DFT results

[PBEsol] Fe3Al (triiron aluminide), (10-10)-oriented film, about 9 Å thick ({10-10} on the underlying hexagonal axes), with Ni for the outermost Fe: density of states within about 0.2 eV of the Fermi level = 0.908 states/eV per atom, spin polarisation near the Fermi level = -37.28 %, largest spin moment on one atom = 2.327 μB
[HSEsol] TiCuAl in P-6m2, (11-20) slab, 8.4 Å film: density of states within about 0.2 eV of the Fermi level = 0.634 states/eV per atom
[r2SCAN] TaMoN in P4/nmm, (110) slab, 4.3 Å film: density of states within about 0.2 eV of the Fermi level = 0.490 states/eV per atom
[LDA] VMn2Zn in P4/mmm (remark: doubtful): density of states within about 0.2 eV of the Fermi level = 0.500 states/eV per atom, mean Fermi velocity = 2.282 10⁵ m/s, spin polarisation near the Fermi level = -53.29 %, largest spin moment on one atom = 1.696 μB
[PBEsol] AuInSn in F-43m, (110) slab, 4.7 Å film (remark: doubtful): density of states within about 0.2 eV of the Fermi level = 0.589 states/eV per atom
[PBEsol] Sc2RuIr in Fm-3m: density of states within about 0.2 eV of the Fermi level = 0.453 states/eV per atom, mean Fermi velocity = 7.353 10⁵ m/s
[GAM] U2Co2Al in P4/mbm, (100) slab, 10.5 Å film (remark: doubtful): density of states within about 0.2 eV of the Fermi level = 1.903 states/eV per atom, spin polarisation near the Fermi level = 60.64 %, largest spin moment on one atom = 2.873 μB
[HSE06] Pd2Ag7 in P-31m, (10-10) surface, 8.5 Å film (remark: doubtful): density of states within about 0.2 eV of the Fermi level = 0.291 states/eV per atom
[LDA] TiPt7 in I4/mmm, (100) slab, 9.7 Å film: density of states within about 0.2 eV of the Fermi level = 0.890 states/eV per atom
[r2SCAN] Zr3Au2Zn4 in C2/m, (001) surface, 7.0 Å film: density of states within about 0.2 eV of the Fermi level = 0.629 states/eV per atom
[HISS+SOC] Ru2RhAl3 in P4/mmm: density of states within about 0.2 eV of the Fermi level = 0.303 states/eV per atom
[HSE06] Ca2LaCu in P4mm, (110) slab, 7.6 Å film: density of states within about 0.2 eV of the Fermi level = 0.901 states/eV per atom
[PBEsol] CaIn2 in P63/mmc: density of states within about 0.2 eV of the Fermi level = 0.170 states/eV per atom
[r2SCAN+SOC] ScTiIr in P-62m: density of states within about 0.2 eV of the Fermi level = 1.021 states/eV per atom
[r2SCAN] Ti4MoNi in P4/mmm, (110) slab, 6.6 Å film: density of states within about 0.2 eV of the Fermi level = 1.267 states/eV per atom
[TM] YPtPdIn in F-43m, (110) surface, 9.5 Å film: density of states within about 0.2 eV of the Fermi level = 0.530 states/eV per atom
[r2SCAN] IrSn2 in Fm-3m, (311) slab, 3.8 Å film: density of states within about 0.2 eV of the Fermi level = 0.585 states/eV per atom
[r2SCAN] Ag5In2Sn2 in P-1, (010) slab, 15.2 Å film: density of states within about 0.2 eV of the Fermi level = 0.306 states/eV per atom
[optB88-vdW] HfAgZn, (10-10)-oriented film, about 13 Å thick (on the ordered crystal's own axes), with Cu for the outermost Ag: density of states within about 0.2 eV of the Fermi level = 0.795 states/eV per atom
[PBEsol] Sc5SiS5 in C2/m, (100) slab, 5.5 Å film: density of states within about 0.2 eV of the Fermi level = 0.318 states/eV per atom
[r2SCAN] NbPt2 in Immm, (100) slab, 4.2 Å film: density of states within about 0.2 eV of the Fermi level = 1.155 states/eV per atom
[SCAN+rVV10] Hf2TaSe4Te2 in C2/m, sheet, 2 layers: density of states within about 0.2 eV of the Fermi level = 0.354 states/eV per atom
[PBEsol] Ti2Ag5 in I4/mmm, (110) slab, 4.1 Å film: density of states within about 0.2 eV of the Fermi level = 0.850 states/eV per atom
[HSE12s] LaScNi2Ga2 in P-3m1: density of states within about 0.2 eV of the Fermi level = 0.774 states/eV per atom
[HSE06] Co3Ga2 in P4/mmm, (110) slab, 5.9 Å film (remark: doubtful: the cells may be in different spin or electronic states, so their differences needn't come from the stated change): density of states within about 0.2 eV of the Fermi level = 0.192 states/eV per atom, spin polarisation near the Fermi level = 13.65 %, largest spin moment on one atom = 2.144 μB
[WC] LiPdH in P4/mmm, (110) slab, 3.9 Å film: density of states within about 0.2 eV of the Fermi level = 0.135 states/eV per atom
[WC] TiVC2 in P63/mmc: density of states within about 0.2 eV of the Fermi level = 0.683 states/eV per atom
[LDA] RuIr5 in Cmmm, (100) slab, 5.7 Å film: density of states within about 0.2 eV of the Fermi level = 1.176 states/eV per atom
[PBEsol+D4] AmP (americium phosphide) in Fm-3m, (110) slab, 10.0 Å film: density of states within about 0.2 eV of the Fermi level = 1.442 states/eV per atom, spin polarisation near the Fermi level = 93.26 %, largest spin moment on one atom = 5.939 μB
[r2SCAN+rVV10] Ca2Au6Sb in P-3m1, (10-10) surface, 5.5 Å film (remark: doubtful): density of states within about 0.2 eV of the Fermi level = 0.401 states/eV per atom
[PBEsol] Ag2Sn, (100)-oriented film, about 7 Å thick, with Bi for the outermost Sn (remark: doubtful): density of states within about 0.2 eV of the Fermi level = 0.287 states/eV per atom
[PBEsol] Ag3Al in C2/m, (100) slab, 8.0 Å film (remark: doubtful: the cells may differ in a second way, such as a distortion that only some of them made, so their differences needn't come from the stated change): density of states within about 0.2 eV of the Fermi level = 0.343 states/eV per atom